Computed values

With r2SCAN+rVV10, we obtain for AlCl3 on GaN(0001) with the top Ga atoms 75% OH- and 25% H2O-covered (molecular adsorption, coverage 0.95 nm⁻²) (remark: the slab has an unscreened polarization field; the surface is metastable, as it has a lower form; a bond of the surface opens) a shortest Al-O bond length between adsorbate and surface of 1.93 Å, a min. d(H···Cl), H-bond with surface O-H as the donor of 1.91 Å and a largest-magnitude change in Al-Cl bond length on adsorption (signed) of 0.239 Å.
With a collision-limit estimate on CCSD(T)//PBE0-D3(BJ) with Lindemann falloff, we obtain for the gas-phase reaction cyclo[C(CH3)CH2CH2CHCHCH] → cyclo[C(CH3)CH2CHCHCHCH] + H (remark: not checked against measurements) a lg(k_upper / s⁻¹) at 300 °C, 100 Pa of N2 of -12.3.
Calculations on B interstitial at the (101)[010] symmetric tilt GB in θ-CuAl2 (areal solute density 1/0.92 nm⁻²) with PBEsol (remark: not checked against measurements; a lower structure of the clean boundary exists) yield a solute-induced change in the work of separation per solute atom in the Rice-Wang model, lowest-energy site on either fracture surface (negative = embrittling) of 0.03 eV.
Calculations on SiBr3CH3_ads → SiBr2CH3_ads + Br_ads on silicon-terminated TaSi2(10-12) with optB88-vdW//rev-vdW-DF2 (remark: not checked against measurements) yield a ΔEr (each adsorbed species calculated separately) of -0.95 eV.
Calculations on a C atom (in C2H6Al; bonded to 3 H and Al; one of 2 alike) of the adsorbed product of the step N-H* + AlMe3 → N-AlMe2* + CH4 on β-Si3N4(0001) with 6.0 NH2 and 6.0 NH per nm² (coverage 0.67 per nm²) with r2SCAN ΔSCF on r2SCAN+rVV10 geometries (remark: not checked against measurements; the product may have lower forms) yield a shift in C 1s binding energy from that of C bonded to 3 H and Al in gaseous trimethylaluminum (TMA) of -2.62 eV, a C 1s BE shift (initial-state only, vs. C bound to 3 H and Al in Me3Al gas) of -1.29 eV and a final-state (screening) part of the C 1s shift (relative to C bonded to 3 H and Al in gaseous AlMe3) of -1.33 eV.
Calculations on chlorine substituting for oxygen in amorphous indium gallium zinc oxide (In:Ga:Zn = 1:3:2) (parent site O, CN = 4: Ga 1.82 Å, Zn 1.99 Å, Zn 2.00 Å, Zn 2.02 Å, Fermi level: CBM, references: ½Cl2, ½O2) with HSE06 (relaxed in HSE06) (remark: a learned potential made the glass; not checked against measurements; one site in one model; includes a lasting rearrangement of the glass) yield a formation energy of the defect in the -1 charge state of 2.94 eV.
Calculations on interstitial H in amorphous In-Ga-Zn oxide (In:Ga:Zn = 1:1:4) (charge +1, as a hydroxyl whose O is bonded to Zn at 1.97 Å, Zn at 1.97 Å, In at 2.30 Å, with the next O 1.54 Å from H) with r2SCAN (remark: a learned potential made the glass; this method's wavenumbers just missed their lab check) yield a harmonic vibrational frequency of the O-H stretch of 2774 1/cm, an O–H bond length of 1.012 Å and a Bader charge of H of 0.63 e.
With r2SCAN, we obtain for heavily silicon-doped GaN (P63mc, 2.78% of the nitrogen replaced, 1.2×10²¹ dopant atoms/cm³) (non-SOC calculation, ordered array of neutral impurities, host at its undoped r2SCAN lattice constants) (remark: not checked against measurements) a band velocity relative to the undoped band's (corrected for the array's band folding, valence band, at the level that one hole per dopant would reach) of 0.96, a Bloch character retained by the unfolded valence band at the energy to which one hole per dopant would empty it of 68 %, a share of the band on Si (valence band, at the level that one hole per dopant would reach) of 0.3 % and a share of the band on the replaced atom before doping (valence band, at the level that one hole per dopant would reach) of 2.1 %.
With B2GP-PLYP-D3(BJ)//ωB97X-D3(BJ), we obtain for gaseous OsCp⁻ (triplet, anion of: (cyclopentadienyl)osmium) (remark: a ground state's spin is unsure) a ΔE_elec (quintet − triplet) of 0.40 eV.
Calculations on a Ta interstitial defect (Ta_i) in gallium phosphide (growth conditions chosen to minimise the dopant's formation energy, Ta chemical potential -1 eV referenced to the element) with r2SCAN with HSE06 band edges (remark: a lower state may be missing; not checked against measurements) yield a formation energy at the VBM for charge state +2 of 3.17 eV, a formation energy at the VBM for charge state +1 of 4.11 eV, a formation energy at the VBM for charge state 0 of 5.52 eV, a formation energy at the VBM for charge state -1 of 7.38 eV and a formation energy ΔEf with the Fermi level at the center of the bandgap of 5.24 eV.
Calculations on the reaction O-H* + Hf(MeCp)2Me(OMe) → O-Hf(MeCp)2(OMe)* + CH4 (Hf(MeCp)2Me(OMe) = methoxo(methyl)bis(methylcyclopentadienyl)hafnium) at a full inhibitor layer of acetylacetone (enol) (bound by Hacac + OH* → C5H7O2* + H2O; 3.3 per nm²) on amorphous HfO2 film surface with an areal OH density of 6.7/nm² (1.19 nm² slab cell, gas phase at 10 Pa) with transition-state theory on optB88-vdW//r2SCAN+rVV10 (remark: not checked against measurements; a higher saddle may lie on the way; a spectator ligand has slipped on or left its metal; a surface atom is drawn up, over an unknown barrier; an unconfirmed saddle; one patch of a glass that a learned potential made; the separated products may be too high; with estimated vibrations) yield a log10 of the site-normalized net reaction rate in s⁻¹ at 150 °C, with competing channels neglected of -24.0, a log10 of the site-normalized net reaction rate in s⁻¹ at 250 °C, with competing channels neglected of -20.4 and a log10 of the site-normalized net reaction rate in s⁻¹ at 350 °C, with competing channels neglected of -17.9.
With transition-state theory on rev-vdW-DF2//r2SCAN+rVV10, we obtain for the reaction HfCp(OMe)3 → Hf(C5H5)(OMe)2* + OMe* (HfCp(OMe)3 = (cyclopentadienyl)trimethoxohafnium) on pristine Mo(110) (1.12 nm² slab cell, gas phase at 10 Pa) (remark: this method missed its lab check on sticking probabilities; with estimated vibrations) a log10 of the surface reaction rate constant relative to the adsorbed state, k in s⁻¹, T = 250 °C of 8.9.
With r2SCAN+rVV10, we obtain for a Ni interstitial defect (Ni_i) in rhombohedral germanium telluride a nearest-neighbour Ni–Ge distance, charge state 0 of 2.32 Å.
With r2SCAN, we obtain for interstitial Pt in wurtzite ZnO [P63mc] a nearest-neighbour Pt–O distance, charge state +4 of 2.05 Å and a nearest-neighbour Pt–O distance, charge state +2 of 2.04 Å.
Calculations on antipolar o-HfO2 (Pbca) doped with 6.25 cat.% Sc and with F on 3.12% of the anion sites (relaxed lattice parameters and positions (zero stress), one Hf30Sc2O62F2 SQS, no configurational averaging) with PBEsol (remark: not checked against measurements) yield a shortest pseudocubic lattice parameter of 4.990 Å, a bpc (apc ≤ bpc ≤ cpc) of 5.052 Å and a pseudocubic long-axis length of 5.215 Å.
With r2SCAN+rVV10//rev-vdW-DF2, we obtain for monoclinic Nb6C5 (remark: not checked against measurements) a Gf at 200 °C (harmonic phonon calculation) of -0.721 eV per atom, a Gf at 300 °C (harmonic phonon calculation) of -0.717 eV per atom and a Gf at 400 °C (harmonic phonon calculation) of -0.713 eV per atom.
With HISS, we obtain for a P–vacancy defect pair (P_C–v_Si) in 4H-silicon carbide (on the hexagonal site of C and the quasi-cubic site of Si, magnetic moment 1 μB at charge -2 and 0 μB at charge -3, metastable configuration at charge -3) (remark: the same atoms are lower as another defect; this method missed its lab check) a (2-/3-) thermodynamic transition level above the valence band edge of 3.08 eV and a (2-/3-) thermodynamic transition level below the conduction band edge of 0.60 eV.
With optB88-vdW//rev-vdW-DF2, we obtain for AlH3Br_ads → AlH2Br_ads + H_ads on aluminum-terminated Al3Ti(110) (remark: this method puts whole depositions too far uphill) a ΔEr (each adsorbed species calculated separately) of -0.10 eV.
With r2SCAN with semicore states, we obtain for a Zn atom (bonded to 4 O at 1.91 to 2.09 Å) in a-InGaZnO4 model prepared by cooling at 270 K/ps (melt-quench model no. 5, without defects) (remark: such values missed their lab check; a learned potential made the glass) a ⁶⁷Zn NQCC (C_Q) of 25.9 MHz.
With r2SCAN+rVV10, we obtain for Ca replacing Pb at the 180° (100) DW in tetragonal-phase PbTiO3 (a and b locked to those of SrTiO3, defect with q = 0 at (0, 0, 0) (non-polar parent cell, fractional), A_wall = 65 Å² per defect, flat-wall switching path) (remark: not checked against measurements) an Ea for the wall step through the defect, easier direction of 0.317 eV, an energy barrier for the domain wall to step through the defect in the harder direction of 0.345 eV, an overall energy barrier for the domain wall to pass the defect, easier direction of 0.349 eV, an overall DW propagation barrier across the defect site (harder direction) of 0.349 eV and a pristine-wall migration barrier for the same area of wall of 0.317 eV.
With PBE0-D3(BJ)//ωB97X-D3(BJ), we obtain for the gas-phase dissociative ionization e⁻ + TaCl5(NH3) → TaCl4(NH3)⁺ + Cl + 2 e⁻ (remark: not checked against measurements) a thermochemical onset at 0 K of 10.41 eV.
Calculations on a single Mo adatom on Ta(110) with Pb in a quarter of its top layer with RPBE (remark: not checked against measurements; the adatom is metastable, as it's lower once it enters or rearranges the surface; the added element's arrangement is assumed) yield a hopping diffusion barrier E_hop along the lowest-barrier direction of 1.241 eV and an Ea for exchange with a surface atom of 0.572 eV.
With CCSD(T)//PBE0-D3(BJ), we obtain for the gas-phase reaction SiH3(NEtMe) → SiH4 + MeN=CHMe (remark: not checked against measurements) a heat of reaction at 298 K (ΔH, negative if exothermic) of 112.9 kJ mol⁻¹.
With rev-vdW-DF2//r2SCAN+rVV10, we obtain for the reaction SiH3CH3(g) → SiH3* + CH3* (dissociative adsorption) at two top atoms that surface each other across a trough (bare Si and bare Si) on H/Si(110) surface, H-covered everywhere but the reaction site (1.25 nm² slab cell) (remark: not checked against measurements) a pre-reaction adsorption energy, negative when bound of -0.25 eV and a reaction energy relative to the separated reactants of -2.21 eV.